Computed values

formula	space group	functional	ΔE_RPA (this structure minus the other) [meV atom⁻¹]
cubic TiSiO4	F-43m	the RPA on two polymorphs (on r2SCAN's orbitals)	0.0